DFT results

We ran r²SCAN on rhombohedral Hf₃TiN₄ (R-3m) (+2% (0001) biaxial strain) and found that its DOS within ~0.2 eV of E_F is 0.318 states/eV per atom, its strain energy is 12.88 meV/atom and its direction-averaged in-plane stress σ_ip (positive for tension) is 9.440 GPa. We ran GGA-PBEsol on tetragonal Zn₄ZrN₂As₂ (P4/mmm) (remark: without LO-TO splitting) and found that its highest Γ-point phonon frequency is 549 1/cm. We ran MACE-MPA-0 (machine-learned potential) on orthorhombic Co₃Ag₃Al₂ (Fmmm) and found that its Voigt–Reuss–Hill shear modulus is 53.45 GPa and its polycrystalline Young's modulus (Hill) is 140.5 GPa. We ran GGA-PBE on monoclinic Sc₅AlN₆ (C2/m) (+2% (001) biaxial strain) and found that its strain energy is 12.28 meV/atom and its direction-averaged in-plane stress σ_ip (positive for tension) is 8.823 GPa.